DFT results

DFT (PBEsol) gives MnVO4 (Cmmm) a density of 5.027 g/cm³, a mean distance to the nearest neighbour of 1.884 Å, a lattice constant a of 6.290 Å, a lattice constant b of 6.356 Å, a lattice constant c of 2.807 Å and a mean distance from the Mn site to its 6 nearest neighbours of 1.889 Å.
PET-MAD-S 1.6 (machine-learned potential) gives SrHfO3 (strontium hafnate) (Imma) (+0.5% strain applied along the [100] axis) a volume of 13.7 Å³/atom.
DFT (PBEsol) predicts that Ga3N2P (P63mc) (at 3 GPa) has a lattice constant a of 3.357 Å, a lattice constant c of 16.82 Å, a density of 5.424 g/cm³, a mean distance to the nearest neighbour of 2.001 Å, a shortest distance from P to its first shell of neighbours of 2.213 Å and a longest distance from P to its first shell of neighbours of 2.333 Å.
SevenNet-0 (machine-learned potential) gives hexagonal YAlO3 (P63/mmc) a formation energy of -3.26 eV/atom. When YAlO3 (perovskite, Pnma) is measured, the formation enthalpy is -1813.4 kJ/mol, or -3.7589 eV/atom (298 K).